compound  space group  method  result
LiIrGe  P4/nmm, No. 129  DFT (r2SCAN)  average net Bader charge per Li atom 0.88 e; average net Bader charge per Ir atom -0.87 e; average net Bader charge per Ge atom -0.01 e
ErNi4As2  P42/mnm, No. 136  DFT (r2SCAN)  average net Bader charge per Er atom 1.65 e; average net Bader charge per Ni atom -0.05 e; average net Bader charge per As atom -0.72 e
PdCu5Au6  Immm  DFT (r2SCAN)  average net Bader charge per Pd atom -0.05 e; average net Bader charge per Cu atom 0.37 e; average net Bader charge per Au atom -0.30 e
SrLuCuSe2S  Cmcm  DFT (r2SCAN)  average net Bader charge per Sr atom 1.54 e; average net Bader charge per Lu atom 1.92 e; average net Bader charge per Cu atom 0.35 e; average net Bader charge per Se atom -1.26 e; average net Bader charge per S atom -1.30 e
Ti5NbGa4  P4/mmm, No. 123  DFT (r2SCAN)  average net Bader charge per Ti atom 0.97 e; average net Bader charge per Nb atom -0.61 e; average net Bader charge per Ga atom -1.06 e
Ca2Ag3Sn2  C2/m, No. 12  DFT (r2SCAN)  average net Bader charge per Ca atom 1.39 e; average net Bader charge per Ag atom -0.52 e; average net Bader charge per Sn atom -0.61 e
Ca2Au7Zn  P-4m2  DFT (r2SCAN)  average net Bader charge per Ca atom 1.48 e; average net Bader charge per Au atom -0.50 e; average net Bader charge per Zn atom 0.56 e
V6CoRh  Pm-3, No. 200  DFT (r2SCAN)  average net Bader charge per V atom 0.60 e; average net Bader charge per Co atom -1.54 e; average net Bader charge per Rh atom -2.07 e
Hf2Fe3Ga4  Fmmm  DFT (r2SCAN)  average net Bader charge per Hf atom 1.41 e; average net Bader charge per Fe atom -0.40 e; average net Bader charge per Ga atom -0.40 e
AuInGa2  P21/m  DFT (r2SCAN)  average net Bader charge per Au atom -1.02 e; average net Bader charge per In atom 0.53 e; average net Bader charge per Ga atom 0.24 e
CuAu6Ga  I4/mmm, No. 139  DFT (r2SCAN)  average net Bader charge per Cu atom 0.36 e; average net Bader charge per Au atom -0.19 e; average net Bader charge per Ga atom 0.78 e
Ra3SrSn2O6  P-3m1, No. 164  DFT (r2SCAN)  average net Bader charge per Ra atom 1.57 e; average net Bader charge per Sr atom 1.57 e; average net Bader charge per Sn atom 1.14 e; average net Bader charge per O atom -1.43 e